First-principles data

At the mTASK level, YAuBi$_{2}$ (101) (space group P4/nmm, no. 129) (8.3 Å thick film) shows a work function φ of 3.71 eV. At the PBEsol level, Co$_{2}$AgAl$_{4}$ (11$\bar{2}$0) (space group R3m, no. 160) (7.0 Å thick film) shows an E$_{surf}$ of 1.51 J/m^2. At the LDA+U level, VH$_{4}$O$_{2}$Cl$_{2}$ (space group C2/m, no. 12) (remark: not the ground state) shows an atomic volume of 11.7 Å³ per atom. At the HSE06 level, MgTi5Ni6 (space group C2/m) shows a density of states within about 0.4 eV of the Fermi energy of 0.596 states/eV per atom. According to SevenNet-l3i5 (machine-learned potential), Ni$_{2}$Pt$_{2}$Ag$_{5}$ (space group Immm, no. 71) has a bulk modulus B$_{0}$ of 122 GPa. At the r2SCAN level, ZrCu$_{4}$Al$_{8}$ (space group Immm, no. 71) shows a lattice constant a of 5.045 angstrom, a cell length b of 8.633 angstrom and a unit cell dimension c of 8.633 angstrom. At the PBEsol level, the (010) surface of Ir2Rh3 (space group P21/m) (5.7 Å film) shows a calculated band gap E$_{g}$ of 0.00 eV. At the r²SCAN+SOC level, Mg$_{3}$PtAu$_{2}$ (110) (space group P4/mmm, no. 123) (6.7 Å thick film) shows a density of states within about 0.2 eV of the Fermi energy of 0.314 states/eV per atom. According to r2SCAN, the (001) surface of Pd6Au5In (space group Immm) (12.5 Å film) has an E$_{surf}$ of 1.32 J/m^2. According to r2SCAN, RbTlI$_{2}$ (space group R3m, no. 160) has a calculated largest eigenvalue gap in the neighborhood of the Fermi level of 3.328 eV and a calculated HOMO-LUMO energy gap ΔE$_{HL}$ of 3.328 eV. At the HSE06 level, the (100) surface of Li2SrAsH (space group Cmcm) (8.4 Å film) shows an electron affinity of 2.01 eV. According to PBEsol+D4, UPS (space group P4/nmm, no. 129) has a density of states within about 0.2 eV of the Fermi energy of 1.613 states/eV per atom, a spin polarization P close to the Fermi level of 69.64 % and a highest spin moment of any atom of 1.616 Bohr magnetons. Experiment gives UPS (P4/nmm) an ordered moment of 1.6 μB (ZrSiS type, for U). At the PET-MAD-S 1.6 (machine-learned potential) level, BaAg$_{3}$Sn (space group I4mm, no. 107) shows a heat of formation of -0.29 eV atom⁻¹. At the PBEsol+U level, Al$_{2}$MoO$_{6}$ (001) (space group P4$_{2}$/mnm, no. 136) (8.6 Å thick film) (remark: doubtful: it includes the strain energy of another functional's geometry) shows an E$_{surf}$ of 1.47 J/m^2. At the mBEEF level, HfGe$_{2}$BiO$_{8}$ (100) (space group I$\bar{4}$m2, no. 119) (6.8 Å thick film) (remark: doubtful) shows a work function φ of 7.16 eV. According to HSE06, Tl$_{3}$OAt (10$\bar{1}$0) (space group P6$_{3}$/mmc, no. 194) (12.4 Å thick film) has an E$_{surf}$ of 0.08 J/m^2. According to r²SCAN+rVV10, NiAuIn4 (space group P4/mmm) has a density of states within about 0.2 eV of the Fermi energy of 0.344 states/eV per atom. According to r2SCAN, Cr at the Fe position (CrFe) in FePt$_{3}$ (space group P4/mmm, no. 123) (site fraction 1/8) (remark: doubtful: it includes the strain energy of another functional's geometry) has an energy of substitution of -0.09 eV. According to vdW-DF-C09, a neutral Ti-on-Ba antisite (site 1 of 2) in Ba3Ti2MnO9 (space group P-3m1) (45-atom cell) (remark: doubtful: the moment doesn't fit the electron count, so bands are partly filled on this k-mesh) has a total magnetization of the cell of 9.923 Bohr magnetons and a highest spin moment of any atom of 2.443 Bohr magnetons. According to r2SCAN, the (100) surface of ScRhAu2 (space group I-4m2) (8.1 Å film) has a density of states within about 0.2 eV of the Fermi energy of 0.384 states/eV per atom. According to r²SCAN+D4, MgCd$_{2}$STe$_{2}$ (space group P3m1, no. 156) has a m$_{h}$* (harmonic average over directions) of 0.319 m0. According to SevenNet-0 (machine-learned potential), Mg$_{2}$Pd$_{3}$Sn$_{3}$ (space group P6$_{3}$/mcm, no. 193) has a bulk modulus B$_{0}$ of 86 GPa. According to HSE06, Sn at the Sb position (SnSb) in Ga$_{5}$PAs$_{3}$Sb (space group Cm, no. 8) (site fraction 1/5) has a calculated largest eigenvalue gap in the neighborhood of the Fermi level of 0.729 eV and a calculated HOMO-LUMO energy gap ΔE$_{HL}$ of 0.000 eV. At the r²SCAN+SOC level, C at the N position (C$_{\mathrm{N}}$) in V$_{3}$PtN (space group Pm$\bar{3}$m, no. 221) (site fraction 1/7) shows a density of states within about 0.4 eV of the Fermi energy of 0.897 states/eV per atom.